DFT results

At the r2SCAN+rVV10 level, Cs3HoSb2 (space group Ibam) shows an average volume per atom of 48.8 Å3/atom.
According to r2SCAN+rVV10, C$_{12}$H$_{9}$CdN$_{3}$O$_{4}$ (space group P$\bar{1}$) has an incompressibility of 18 GPa.
At the r2SCAN+rVV10 level, cesium nonachlorodibismuthate (Cs$_{3}$Bi$_{2}$Cl$_{9}$) (space group P$\bar{3}$m1) shows a shear modulus μ of 8.5 GPa, an E-modulus of 21.6 GPa, a ν of 0.27, a volumetric mass density of 4.08 g cm⁻³, a bulk modulus (K) of 15.8 GPa and an A$_{U}$ of 0.04. As measured, Cs3Bi2Cl9 (Pnma) has a density of 3.848 g/cm³ (298 K).
At the r²SCAN level, Ni$_{2}$USiC (space group Cmcm) shows a calculated bandgap of 0.00 eV.
At the HSE06 level, Ir$_{2}$SrSb$_{2}$ (space group P2$_{1}$/m) shows a calculated band gap with SOC of 0.00 eV.
According to r²SCAN, Zr3IrC (space group Cmcm) (remark: metallic, and in good metals electrons carry most of the heat) has a B/G of 2.37, a longitudinal sound velocity of 5.37 km s⁻¹, a shear sound velocity of 2.79 km s⁻¹, a Debye velocity of 3.12 km s⁻¹, a Debye temperature (Θ$_{D}$) of 359 K and a κ$_{min}$ of 0.91 W m-1 K-1.
According to r²SCAN, Sn$_{3}$PdCa$_{2}$ (space group Cm) has an elastic constant C$_{11}$ of 97.6 GPa, an elastic constant C$_{12}$ of 39.8 GPa, an elastic constant C$_{13}$ of 33.9 GPa, an elastic constant C$_{22}$ of 94.7 GPa, an elastic constant C$_{23}$ of 51.3 GPa and an elastic constant C$_{33}$ of 80.0 GPa.
According to r²SCAN, AuSr$_{3}$Ba (space group Pm$\bar{3}$m) has a V$_{zz}$ at the Ba nucleus of 0.00 ×10²¹ V/m², a V$_{zz}$ at the Sr nucleus of -6.44 ×10²¹ V/m², a Sr quadrupolar asymmetry parameter η$_{Q}$ of 0.00, a Sr quadrupolar coupling magnitude of 47.5 MHz, a highest-frequency Sr NQR line of 7.92 MHz and a V$_{zz}$ at the Au nucleus of 0.00 ×10²¹ V/m².